Sc7In3N2 in Cmmm, No. 65 / r²SCAN / MFP below which phonons contribute 50% of κ_lat at 300 K (r²SCAN, BTE): 51.0 nm / four-phonon contribution to the total scattering rate of heat-carrying phonons at 300 K (BTE, r2SCAN): 4.7 %
Ba3Ir2O9 in R-3c / r²SCAN / MFP below which phonons contribute 50% of κ_lat at 300 K (r²SCAN, BTE): 13.1 nm / four-phonon contribution to the total scattering rate of heat-carrying phonons at 300 K (BTE, r2SCAN): 10.5 % / fraction of bulk lattice thermal conductivity retained at a grain size of 50 nm at 300 K (r2SCAN): 72.6 %
Ni2FeSbO6 in R3, No. 146 / r²SCAN / MFP below which phonons contribute 50% of κ_lat at 300 K (r²SCAN, BTE): 72.1 nm / four-phonon contribution to the total scattering rate of heat-carrying phonons at 300 K (BTE, r2SCAN): 3.4 %
HfTe4 in P4/mcc, No. 124 / r²SCAN / MFP below which phonons contribute 50% of κ_lat at 300 K (r²SCAN, BTE): 42.9 nm / four-phonon contribution to the total scattering rate of heat-carrying phonons at 300 K (BTE, r2SCAN): 2.8 %
BaNb2O6 in Pbam / r²SCAN / MFP below which phonons contribute 50% of κ_lat at 300 K (r²SCAN, BTE): 5.3 nm / four-phonon contribution to the total scattering rate of heat-carrying phonons at 300 K (BTE, r2SCAN): 8.4 %
YbMg2Bi2 in P-3m1, No. 164 / r²SCAN / MFP below which phonons contribute 50% of κ_lat at 300 K (r²SCAN, BTE): 21.2 nm / r2SCAN four-phonon scattering fraction for heat-carrying modes at 300 K: 25.1 %
BaSnP in P4/nmm, No. 129 / r²SCAN / MFP below which phonons contribute 50% of κ_lat at 300 K (r²SCAN, BTE): 4.2 nm / four-phonon contribution to the total scattering rate of heat-carrying phonons at 300 K (BTE, r2SCAN): 39.6 %
CuCoMn4S8 in F-43m, No. 216 / r²SCAN / MFP below which phonons contribute 50% of κ_lat at 300 K (r²SCAN, BTE): 91.6 nm / four-phonon contribution to the total scattering rate of heat-carrying phonons at 300 K (BTE, r2SCAN): 5.0 %
CrPSe3 in C2/m, No. 12 / r²SCAN+rVV10 / MFP below which phonons contribute 50% of κ_lat at 300 K (r²SCAN, BTE): 42.5 nm / four-phonon contribution to the total scattering rate of heat-carrying phonons at 300 K (BTE, r2SCAN): 8.7 %
NaMn3I8 in R-3m, No. 166 / r²SCAN+rVV10 / MFP below which phonons contribute 50% of κ_lat at 300 K (r²SCAN, BTE): 11.9 nm / four-phonon contribution to the total scattering rate of heat-carrying phonons at 300 K (BTE, r2SCAN): 9.3 %
Hg2CdTe3 in Cc, No. 9 / r²SCAN+rVV10 / MFP below which phonons contribute 50% of κ_lat at 300 K (r²SCAN, BTE): 17.4 nm / four-phonon contribution to the total scattering rate of heat-carrying phonons at 300 K (BTE, r2SCAN): 43.6 %
Lu3Au3Sb4 in I-43d / r²SCAN / MFP below which phonons contribute 50% of κ_lat at 300 K (r²SCAN, BTE): 36.0 nm / four-phonon contribution to the total scattering rate of heat-carrying phonons at 300 K (BTE, r2SCAN): 6.0 %
SrSn2O3 in Pnma, No. 62 / r²SCAN+rVV10 / MFP below which phonons contribute 50% of κ_lat at 300 K (r²SCAN, BTE): 5.7 nm / isotopically pure average lattice thermal conductivity at 300 K (r2SCAN, BTE): 1.84 W/m·K / four-phonon contribution to the total scattering rate of heat-carrying phonons at 300 K (BTE, r2SCAN): 20.8 % / r2SCAN-BTE phonon thermal conductivity at 300 K, maximised over all directions: 3.91 W/m·K
CrGeO4 in I41md / r²SCAN / MFP below which phonons contribute 50% of κ_lat at 300 K (r²SCAN, BTE): 66.1 nm / four-phonon contribution to the total scattering rate of heat-carrying phonons at 300 K (BTE, r2SCAN): 2.2 % / r2SCAN isotope effect P = (κ_pure − κ_nat)/κ_nat on the lattice thermal conductivity at 300 K: 2.47 %
Gd2W2O9 in P21/c, No. 14 / r²SCAN / MFP below which phonons contribute 50% of κ_lat at 300 K (r²SCAN, BTE): 21.9 nm / four-phonon contribution to the total scattering rate of heat-carrying phonons at 300 K (BTE, r2SCAN): 4.5 %
AgSeO4 in C2/c, No. 15 / r²SCAN / MFP below which phonons contribute 50% of κ_lat at 300 K (r²SCAN, BTE): 19.3 nm / four-phonon contribution to the total scattering rate of heat-carrying phonons at 300 K (BTE, r2SCAN): 24.2 %
Cu2InTe3 in Cc / r²SCAN+rVV10 / MFP below which phonons contribute 50% of κ_lat at 300 K (r²SCAN, BTE): 163.9 nm / four-phonon contribution to the total scattering rate of heat-carrying phonons at 300 K (BTE, r2SCAN): 19.2 %
palladium(II) selenide in P42/mmc, No. 131 / r²SCAN / MFP below which phonons contribute 50% of κ_lat at 300 K (r²SCAN, BTE): 55.9 nm / four-phonon contribution to the total scattering rate of heat-carrying phonons at 300 K (BTE, r2SCAN): 11.0 %
aluminum monosulfide in P63/mmc, No. 194 / r²SCAN+rVV10 / MFP below which phonons contribute 50% of κ_lat at 300 K (r²SCAN, BTE): 116.4 nm / isotopically pure average lattice thermal conductivity at 300 K (r2SCAN, BTE): 40.38 W/m·K / four-phonon contribution to the total scattering rate of heat-carrying phonons at 300 K (BTE, r2SCAN): 10.9 %
BaV3O8 in P21/m / r²SCAN / MFP below which phonons contribute 50% of κ_lat at 300 K (r²SCAN, BTE): 1.3 nm / four-phonon contribution to the total scattering rate of heat-carrying phonons at 300 K (BTE, r2SCAN): 26.3 %
CaCrO4 in I41/amd / r²SCAN / MFP below which phonons contribute 50% of κ_lat at 300 K (r²SCAN, BTE): 19.7 nm / four-phonon contribution to the total scattering rate of heat-carrying phonons at 300 K (BTE, r2SCAN): 16.4 %
Si2Te in Cmcm, No. 63 / r²SCAN+rVV10 / MFP below which phonons contribute 50% of κ_lat at 300 K (r²SCAN, BTE): 35.8 nm / four-phonon contribution to the total scattering rate of heat-carrying phonons at 300 K (BTE, r2SCAN): 11.3 %
BaAl4O7 in C2/c / r²SCAN / MFP below which phonons contribute 50% of κ_lat at 300 K (r²SCAN, BTE): 46.5 nm / isotopically pure average lattice thermal conductivity at 300 K (r2SCAN, BTE): 7.12 W/m·K / four-phonon contribution to the total scattering rate of heat-carrying phonons at 300 K (BTE, r2SCAN): 5.2 %
Ca6Al2O in C2/m, No. 12 / r²SCAN / MFP below which phonons contribute 50% of κ_lat at 300 K (r²SCAN, BTE): 6.0 nm / four-phonon contribution to the total scattering rate of heat-carrying phonons at 300 K (BTE, r2SCAN): 14.8 %